Simulation summary

When In$_{3}$Se$_{4}$ [P$\bar{4}$3m, #215] is calculated with r2SCAN+rVV10, the optical transmission window width above the lowest-energy plasmon is 0.50 eV, the width of the hyperbolic energy window is 0.00 eV, the C* is 16, the L* is 47, the a* is -1 and the CIELAB b* is -16.
When Ho$_{2}$SBr$_{2}$ [R$\bar{3}$m, #166] is calculated with DFT-r2SCAN, the optical transmission window width above the lowest-energy plasmon is 0.00 eV, the width of the hyperbolic energy window is 1.49 eV, the C* is 25, the L* is 68, the a* is 14 and the CIELAB b* is 20.
When Heusler Co$_{2}$FeSn [Fm$\bar{3}$m, #225] is calculated with DFT-r2SCAN, the optical transmission window width above the lowest-energy plasmon is 0.07 eV, the width of the hyperbolic energy window is 0.00 eV, the C* is 15, the L* is 82, the a* is 2 and the CIELAB b* is 15.
We ran DFT-r2SCAN on Ruddlesden-Popper Sr$_{2}$FeO$_{4}$ and found that its optical transmission window width above the lowest-energy plasmon is 0.49 eV, its width of the hyperbolic energy window is 1.12 eV, its C* is 16, its L* is 54, its a* is -4 and its CIELAB b* is -15.
When cubic perovskite BaMoO$_{3}$ is calculated with DFT-r2SCAN, the optical transmission window width above the lowest-energy plasmon is 1.29 eV, the C* is 72, the L* is 75, the a* is -2, the CIELAB b* is 72 and the minimum plasma frequency over polarization directions is 1.80 eV.
When Sr$_{3}$Sn$_{5}$O$_{12}$ [Ia$\bar{3}$d, #230] is calculated with DFT-r2SCAN, the optical transmission window width above the lowest-energy plasmon is 2.93 eV, the width of the hyperbolic energy window is 0.00 eV, the C* is 12, the L* is 28, the a* is -8 and the CIELAB b* is -8.
We ran r2SCAN+rVV10 on Li$_{2}$Sr$_{3}$Nb$_{4}$O$_{13}$ [I4/mmm, #139] and found that its optical transmission window width above the lowest-energy plasmon is 2.33 eV, its width of the hyperbolic energy window is 0.38 eV, its C* is 21, its L* is 23, its a* is -2 and its CIELAB b* is -21.
When Ti$_{2}$NbO$_{6}$ [P$\bar{3}$1m, #162] is calculated with DFT-r2SCAN, the optical transmission window width above the lowest-energy plasmon is 0.00 eV, the width of the hyperbolic energy window is 0.00 eV, the C* is 13, the L* is 44, the a* is -4 and the CIELAB b* is -12.
When Ba4Bi3O11 [Amm2] is calculated with DFT-r2SCAN, the optical transmission window width above the lowest-energy plasmon is 0.75 eV, the width of the hyperbolic energy window is 0.32 eV, the C* is 7, the L* is 46, the a* is -1 and the CIELAB b* is 7.
When niobium tetratelluride [P4/mcc, #124] is calculated with r2SCAN+rVV10, the optical transmission window width above the lowest-energy plasmon is 0.16 eV, the width of the hyperbolic energy window is 0.01 eV, the C* is 1, the L* is 71.7, the a* is -1 and the CIELAB b* is -1.
When TaWS$_{4}$ [P$\bar{6}$m2, #187] is calculated with DFT-r2SCAN, the optical transmission window width above the lowest-energy plasmon is 0.23 eV, the width of the hyperbolic energy window is 0.34 eV, the C* is 8, the L* is 62, the a* is 2 and the CIELAB b* is -7.
When Sr3CrS5 [P63/mcm] is calculated with DFT-r2SCAN, the optical transmission window width above the lowest-energy plasmon is 0.00 eV, the width of the hyperbolic energy window is 1.26 eV, the C* is 6, the L* is 52, the a* is -4 and the CIELAB b* is -5.
We ran DFT-r2SCAN on In11S16 [P-4m2] and found that its optical transmission window width above the lowest-energy plasmon is 1.79 eV, its width of the hyperbolic energy window is 0.00 eV, its C* is 7, its L* is 53, its a* is -1 and its CIELAB b* is -6.
When ZrTi$_{3}$N$_{4}$ [Cmmm, #65] is calculated with DFT-r2SCAN, the optical transmission window width above the lowest-energy plasmon is 0.00 eV, the width of the hyperbolic energy window is 0.00 eV, the C* is 49, the L* is 88.9, the a* is -6 and the CIELAB b* is 49.
We ran DFT-r2SCAN on Y$_{3}$InN [Pm$\bar{3}$m, #221] and found that its optical transmission window width above the lowest-energy plasmon is 0.36 eV, its width of the hyperbolic energy window is 0.00 eV, its C* is 4, its L* is 77, its a* is 4 and its CIELAB b* is 0.0.
We ran DFT-r2SCAN on CaTi2O4 [Cmcm] and found that its optical transmission window width above the lowest-energy plasmon is 2.27 eV, its width of the hyperbolic energy window is 1.20 eV, its C* is 18, its L* is 63, its a* is 5 and its CIELAB b* is 17.
We ran DFT-r2SCAN on rock salt zirconium nitride [Fm$\bar{3}$m, #225] and found that its optical transmission window width above the lowest-energy plasmon is 0.32 eV, its width of the hyperbolic energy window is 0.00 eV, its C* is 9, its L* is 97, its a* is -2 and its CIELAB b* is 9.
We ran DFT-r2SCAN on LiNd2S3 [Immm] and found that its optical transmission window width above the lowest-energy plasmon is 1.56 eV, its width of the hyperbolic energy window is 0.44 eV, its C* is 11, its L* is 37, its a* is 2 and its CIELAB b* is -11.
When Sr$_{3}$Ge$_{2}$N$_{2}$ [P2$_{1}$/m, #11] is calculated with DFT-r2SCAN, the optical transmission window width above the lowest-energy plasmon is 0.39 eV, the width of the hyperbolic energy window is 0.80 eV, the C* is 7, the L* is 63, the a* is -7 and the CIELAB b* is -1.
We ran r2SCAN+rVV10 on orthorhombic CuS [Cmcm] and found that its optical transmission window width above the lowest-energy plasmon is 0.44 eV, its width of the hyperbolic energy window is 1.01 eV, its C* is 15, its L* is 51, its a* is -4 and its CIELAB b* is -14.
When La$_{3}$PTe$_{2}$ [C2/m, #12] is calculated with DFT-r2SCAN, the optical transmission window width above the lowest-energy plasmon is 0.00 eV, the width of the hyperbolic energy window is 0.00 eV, the C* is 12, the L* is 53, the a* is -7 and the CIELAB b* is -10.
We ran r2SCAN+rVV10 on KBa$_{4}$O$_{5}$ [Immm, #71] and found that its optical transmission window width above the lowest-energy plasmon is 2.63 eV, its width of the hyperbolic energy window is 1.34 eV, its C* is 30, its L* is 38, its a* is 29 and its CIELAB b* is 9.
When rock salt indium arsenide is calculated with DFT-r2SCAN, the optical transmission window width above the lowest-energy plasmon is 0.00 eV, the width of the hyperbolic energy window is 0.00 eV, the C* is 8, the L* is 80.8, the a* is -2 and the CIELAB b* is -7.
When Sr$_{4}$InO$_{5}$ [I4, #79] is calculated with r2SCAN+rVV10, the optical transmission window width above the lowest-energy plasmon is 1.55 eV, the width of the hyperbolic energy window is 1.12 eV, the C* is 7, the L* is 42, the a* is 0.00 and the CIELAB b* is -7.
When Sr$_{2}$MgOsO$_{6}$ [I4/m, #87] is calculated with DFT-r2SCAN, the optical transmission window width above the lowest-energy plasmon is 1.53 eV, the width of the hyperbolic energy window is 0.00 eV, the C* is 13, the L* is 50, the a* is 1 and the CIELAB b* is -13.
We ran DFT-r2SCAN on InZr$_{2}$Te$_{4}$ [P2/m, #10] and found that its optical transmission window width above the lowest-energy plasmon is 0.00 eV, its width of the hyperbolic energy window is 0.19 eV, its C* is 9, its L* is 59, its a* is 9 and its CIELAB b* is -1.
When LuNi2O4 [Fd-3m] is calculated with DFT-r2SCAN, the optical transmission window width above the lowest-energy plasmon is 0.33 eV, the width of the hyperbolic energy window is 0.00 eV, the C* is 5, the L* is 46, the a* is -3 and the CIELAB b* is -4.
We ran DFT-r2SCAN on NaB$_{6}$ [Pm$\bar{3}$m, #221] and found that its optical transmission window width above the lowest-energy plasmon is 1.38 eV, its width of the hyperbolic energy window is 0.00 eV, its C* is 87, its L* is 68, its a* is 43 and its CIELAB b* is 76.
When Sc5As4S [Immm] is calculated with DFT-r2SCAN, the optical transmission window width above the lowest-energy plasmon is 0.00 eV, the width of the hyperbolic energy window is 0.00 eV, the C* is 2, the L* is 68.5, the a* is -2 and the CIELAB b* is 0.0.
When 2H-NbS2 [P63/mmc] is calculated with DFT-r2SCAN, the optical transmission window width above the lowest-energy plasmon is 0.00 eV, the width of the hyperbolic energy window is 0.40 eV, the C* is 12, the L* is 58, the a* is 1 and the CIELAB b* is -12.
When Sc5Zr4N10 [C2/m] is calculated with DFT-r2SCAN, the optical transmission window width above the lowest-energy plasmon is 0.83 eV, the width of the hyperbolic energy window is 0.00 eV, the C* is 5, the L* is 61, the a* is -3 and the CIELAB b* is -4.
We ran r2SCAN+rVV10 on KSrNb$_{2}$O$_{6}$ [P4/mmm, #123] and found that its optical transmission window width above the lowest-energy plasmon is 2.35 eV, its width of the hyperbolic energy window is 0.00 eV, its C* is 26, its L* is 18, its a* is 8 and its CIELAB b* is -25.